Crystal; Symmetry; System; Theory; Remark; Result
rutile-phase TiO₂ containing 1 Mg in place of Ti and 1 vacant O site per 16 formula units; -; minimum-energy configuration among those examined, no residual stress, sp. gr. Cm, rutile parent-cell axes (a ≤ b); PBEsol on r²SCAN+rVV10 geometries; this method missed its lab check; "high-frequency dielectric constant along a 6.63; high-frequency dielectric constant along b 6.63; cc component of the high-frequency dielectric tensor ε_∞ 7.93"
zinc-blende Si₀.₅Ge₀.₅; F4̄3m, no. 216; vanadium interstitial defect, ordered alloy, ground-state structure in each charge state; DD-r²SCAN; "the spin is unsure; not checked against measurements"; "relaxation volume of the defect with charge +1, electron chemical potential at the VBM 9.6 Å^3; relaxation volume (charge state +1, electron reservoir at the CBM) 7.0 Å^3; lowest (most negative or least positive) strain derivative of the formation energy among defect orientations, (001) biaxial tension, charge state +1, Fermi level at the valence band maximum -79 meV/%; (dE_f/dε_∥)_max over orientations, (001) biaxial strain, tension positive, q = +1, E_F = E_VBM -62 meV/%; strain derivative of the defect formation energy for uniaxial stress along [110] (tensile strain positive), charge state +1, E_F at the VBM, minimum over defect orientations -38 meV/%; formation energy change per unit tensile strain under [110] uniaxial stress, highest value over orientations, q = +1, E_F at the valence band maximum -30 meV/%"
Ti–ligand bond scission in Ti(CH₃CH(CH₂)CH₃)(CH₃)Cl₂* giving Ti(CH₃)Cl₂* + CH₃CH(CH₂)CH₃* over Al-terminated Al₃Ti(110); -; -; RPBE//rev-vdW-DF2; -; activation barrier relative to the adsorbed reactant 0.43 eV
NiO(100), starting from the clean surface, with 5.8 O per nm² each exchanged for 2 Cl; -; A = 1.38 nm² per surface cell; HSE06//r²SCAN+rVV10; a rebuilt layer, which a real surface needn't reach; "highest occupied energy level in the top half of the slab with respect to vacuum -6.86 eV; lowest unoccupied eigenvalue of the upper half of the slab, aligned to the vacuum level -4.64 eV"
amorphous HfO₂ slab terminated by 6.7 F per nm²; -; reaction F* + SiMe3(NMe2) → NMe2* + SiMe3F (SiMe3(NMe2) = (dimethylamino)trimethylsilane), slab cell with a surface area of 1.19 nm²; HSE06-D3(BJ)//r²SCAN+rVV10; "not checked against measurements; one patch of a glass that a learned potential made; the slab has a lower form"; "E(adsorbed products) − E(separated reactants) -0.50 eV; energy of the separated products relative to the separated reactants -0.02 eV; desorption energy E_des of the gas-phase product 0.48 eV"
tetragonal P42/nmc HfO₂ with Si and Ce substituting 6.25% and 6.25% of the cations, respectively; -; zero stress, one Hf₂₈Si₂Ce₂O₆₄ special quasirandom structure (SQS); LDA; "not checked against measurements; the tetragonal cell is distorted, and is tetragonal only on average; the cell is held, and may deform if free"; mean electronic dielectric constant 5.23
V_Mo–V_S divacancy in free-standing monolayer 2H-MoS₂; -; -; HSE06; not checked against measurements; association energy for neutral defects (energy cost of separating the pair) 2.14 eV
gaseous BHMe2; -; name: dimethylborane; binary-encounter-Bethe (BEB) theory on Hartree-Fock orbitals with an ωB97M-V threshold; not checked against measurements; "total EI cross section (100 eV) 7.95 Å²; total EI cross section (200 eV) 6.22 Å²; total EI cross section (500 eV) 3.60 Å²; total EI cross section (1000 eV) 2.17 Å²"
complex between the products MoOF₃I and HF of the gas-phase MoOF₄ + HI protolysis; -; spin multiplicity 1; PBE0-D3(BJ)//ωB97X-D3(BJ); not checked against measurements; enthalpy relative to the separated reactants at 298 K -8.3 kJ/mol
TiN(111), with a full layer of O in the places of the next N, and H on one O in three; -; "reaction O-H* + MoO2Cl2 → O-MoOCl2(OH)* at a full inhibitor layer of trimethoxy(propyl)silane (bound by Si(nPr)(OMe)3 + H* → SiC5H13O2* + CH4O; 1.8 per nm²), 1.62 nm² cell"; rev-vdW-DF2//r²SCAN+rVV10; "not checked against measurements; from a constrained structure, not a true saddle"; "apparent activation energy relative to the separated reactants -0.51 eV; transition-state destabilization by the inhibitor (positive if raised), inhibited minus uninhibited surface at their respective best sites -0.18 eV"
bare W(110) surface; -; "surface W atom (bonded to 10 W, and to O and Cl of the adsorbate; 0.1 Å above the adsorbate-free surface's top heavy atom) beside the adsorbed product of the step MoO2Cl* → MoO2* + Cl* (earlier: MoO2Cl2 dissociates at its bond to Cl), surface coverage 0.88 nm⁻²"; r²SCAN+rVV10; the product may have lower forms; "shortest W–W bond 2.64 Å; longest W–W bond 3.25 Å; W–O bond length to the adsorbate 2.19 Å; W–Cl bond length to the adsorbate 2.52 Å"
CH2OH adsorbed on Mo(110); -; -; rev-vdW-DF2; -; "d(C_ads–Mo_surf), shortest 2.26 Å; d(O_ads–Mo_surf), shortest 2.24 Å; max. C-H bond length (adsorbate) 1.13 Å; internal C-O bond length of the adsorbate 1.50 Å; internal O-H bond length of the adsorbate 0.98 Å"